Simulation summary

Formula	Symmetry	Theory	Bulk modulus [GPa]
In5AlN4As2	P3m1, no. 156	PET-MAD-S 1.6 (machine-learned potential)	100
LaRu2Si2N	I4/mmm, no. 139	DFT (PBEsol)	183
Cs2ZnCl2F3	Cmmm, no. 65	hybrid DFT (HSE06)	23
GaAlSb2	Pmn21, no. 31	DFT (PBEsol)	53